With optB88-vdW, we obtain for the (0001) surface of MgGa2 in P63/mmc (6.8 Å thick) (remark: doubtful: it includes the strain energy of another functional's geometry) a surface energy of 1.14 J/m2.
Calculations on the (110) surface of LaPt2SnP in P4/nmm (4.5 Å film) with DFT-r2SCAN yield a surface energy of 0.91 J/m2.
Calculations on the (101) surface of Y5Sn3 in I4/mcm (10.8 Å thick) with SevenNet-l3i5 (machine-learned potential) yield a surface energy of 0.68 J/m2.
With DFT-r2SCAN, we obtain for the (110) surface of Ti3MoPt in Cmcm (8.5 Å thick) a surface energy of 2.45 J/m2.
Calculations on the (110) surface of RuCuAl3 in I4mm (6.6 Å film) with DFT-r2SCAN yield a surface energy of 1.39 J/m2.
With HISS, we obtain for the (10-10) surface of InAl2C in P63/mmc (8.1 Å thick) (remark: doubtful: it includes the strain energy of another functional's geometry) a surface energy of 1.01 J/m2.
With LAK, we obtain for the (110) surface of NbN in I41md (6.1 Å thick) (remark: doubtful: it includes the strain energy of another functional's geometry) a surface energy of 2.61 J/m2.
Calculations on the (110) surface of IrPt8 in I4/mmm (11.7 Å thick) with vdW-DF-cx (remark: doubtful: it includes the strain energy of another functional's geometry) yield a surface energy of 2.38 J/m2.
Calculations on the (100) surface of Mn2CoAl2B2 in Cmmm (4.3 Å film) with PET-OMat-S (machine-learned potential) yield a surface energy of 2.94 J/m2.
Calculations on the (010) surface of Sr2AuCu in P21/m (8.9 Å film) with PET-OMat-S (machine-learned potential) yield a surface energy of 0.51 J/m2.
With HSE03, we obtain for the (10-10) surface of TiNi2 in P63/mmc (4.1 Å thick) (remark: doubtful: it includes the strain energy of another functional's geometry) a surface energy of 2.16 J/m2.
With DFT-PBEsol, we obtain for the (110) surface of NbPt2 in Immm (9.1 Å thick) a surface energy of 2.21 J/m2.
With EAM (force field), we obtain for the (10-10) surface of Zr3PtCu2Al3 in P-62m (5.7 Å thick) a surface energy of 1.85 J/m2.
Calculations on the (100) surface of NiCu2Si in I-4m2 (9.0 Å thick) with DFT-PBEsol yield a surface energy of 1.85 J/m2.
Calculations on the (111) surface of NbRh3 in Pm-3m (8.9 Å thick) with mBEEF (remark: doubtful: it includes the strain energy of another functional's geometry) yield a surface energy of 2.38 J/m2.
Calculations on the (10-10) surface of SrAl in P63/mmc (7.7 Å thick) with DFT-HSE06 (remark: doubtful: it includes the strain energy of another functional's geometry) yield a surface energy of 0.85 J/m2.